First-principles data

At the r2SCAN+rVV10 level, I4$_1$md TaAs(001) covered by Fd$\bar{3}$m ZrW$_2$(100) shows a separation work of 3.28 J/m2 and a ΔΦ (ZrW$_2$ relative to TaAs) of -0.20 eV.

According to r2SCAN+rVV10, I41md NbP(001) on P42/mnm ZnF2(100) (remark: this method failed a lab check: work of separation) has a separation work of 1.03 J/m2.

According to r2SCAN+rVV10, Cu(111) bonded to Mo$_2$C(101) has an ideal work of separation (W$_{sep}$) of 3.12 J/m2, an interfacial work of adhesion (bounded above by 2γ of the metal) of 3.12 J/m2 and a contact angle of 46 degrees. When Cu on Mo2C is measured, the work of adhesion is 2.5 J/m² (1373 K, liquid metal, nonreactive, contact angle).

At the r2SCAN+rVV10 level, I-42d MgGeP2(001) on P-4m2 InGaP2(001) [zincblende (100)] shows a separation work of 2.30 J/m2.

At the r2SCAN+rVV10 level, P$\bar{4}$3m Cu$_3$NbS$_4$(100) covered by I4$_1$md NbP(001) (remark: this method failed a lab check: work of separation) shows a separation work of 0.66 J/m2.

According to r2SCAN+rVV10, Pn$\bar{3}$m Cu$_2$O(110) covered by F$\bar{4}$3m TmNiSb(110) has a separation work of 2.28 J/m2 and an interface dipole of 0.03 eV.

At the r2SCAN+rVV10 level, I4$_1$md NbP(001) covered by Fm$\bar{3}$m TiN(100) (remark: the work of separation and contact potential missed their lab checks) shows a separation work of 1.12 J/m2 and a ΔΦ (TiN relative to NbP) of -1.73 eV.

At the r2SCAN+rVV10 level, TiAl(101) bonded to HfC(110) shows an ideal work of separation (W$_{sep}$) of 4.85 J/m2.

According to r2SCAN+rVV10, P42/mnm RuO2(100) on P63/mmc MnBi(10-10) has a separation work of 1.68 J/m2.

At the r2SCAN+rVV10 level, R$\bar{3}$m RbHoS$_2$(0001) covered by P6$_3$mc InN(0001)A shows a separation work of 0.42 J/m2 and a shortest interatomic distance across the interface of 2.78 Å.

At the r2SCAN+rVV10 level, R-3m SrZrN2(10-14) on P3121 GeO2(10-11) shows a separation work of 1.23 J/m2 and an interface dipole of -3.26 eV.

At the r2SCAN+rVV10 level, P$\bar{4}$2$_1$m BaTe$_3$(100) covered by F$\bar{4}$3m CdTe(111)B shows a separation work of 0.61 J/m2, a shortest interatomic distance across the interface of 2.78 Å and an interface dipole of 0.29 eV.

At the r2SCAN+rVV10 level, P6$_3$/mmc WS$_2$(0001) covered by P$\bar{4}$3m Cu$_3$VS$_4$(110) shows a separation work of 0.33 J/m2.

At the r2SCAN+rVV10 level, P3121 Te(10-10) on P3121 GeO2(10-11) shows a separation work of 0.21 J/m2, a shortest interatomic distance across the interface of 3.19 Å and an interface dipole of -0.14 eV.

At the r2SCAN+rVV10 level, Pnma LaGaO$_3$(001) covered by Pm$\bar{3}$m SrMnO$_3$(110) shows a separation work of 3.19 J/m2.

According to r2SCAN+rVV10, R3m BaTiO$_3$(11$\bar{2}$0) covered by I4mm Pb$_2$ZrTiO$_6$(100) [perovskite (110)] has a separation work of 2.52 J/m2 and an interface dipole of -0.89 eV.

According to r2SCAN+rVV10, P3$_1$21 GeO$_2$(10$\bar{1}$0) covered by Pnma YScO$_3$(110) has a separation work of 2.06 J/m2 and an interface dipole of -1.81 eV.

According to r2SCAN+rVV10, I4/mmm PbF$_4$(001) covered by R$\bar{3}$ Ba$_2$BiSbO$_6$(01$\bar{1}$2) has a separation work of 2.32 J/m2 and a shortest interatomic distance across the interface of 2.58 Å.

According to r2SCAN+rVV10, I$\bar{4}$2d SiO$_2$(001) covered by I4$_1$/amd TbVO$_4$(110) has a separation work of 1.16 J/m2 and an interface dipole of -1.15 eV.

According to r2SCAN+rVV10, Cu(111) on Si3N4(10−10) (α-silicon nitride structure) (remark: this method failed its lab check) has an ideal work of separation (W$_{sep}$) of 1.70 J/m2, an interfacial work of adhesion (bounded above by 2γ of the metal) of 1.70 J/m2 and a contact angle of 95 degrees.

At the r2SCAN+rVV10 level, Pnma NaMgF$_3$(101) covered by I4$_1$md NbAs(001) (remark: this method failed a lab check: work of separation) shows a separation work of 0.34 J/m2.

At the r2SCAN+rVV10 level, Cmcm BaPdS$_2$(110) covered by F$\bar{4}$3m BP(111)B shows a separation work of 0.74 J/m2, a shortest interatomic distance across the interface of 1.82 Å and an interface dipole of 2.15 eV.

According to r2SCAN+rVV10, Pnma Sb$_2$Se$_3$(100) covered by Cmcm NiB(110) (remark: this method failed a lab check: work of separation) has a separation work of 0.93 J/m2.

According to r2SCAN+rVV10, C2 Ni$_5$Ge$_3$(110) covered by I4$_1$md NbAs(001) (remark: the work of separation and contact potential missed their lab checks) has a separation work of 2.14 J/m2 and a ΔΦ (NbAs relative to Ni$_5$Ge$_3$) of -0.24 eV.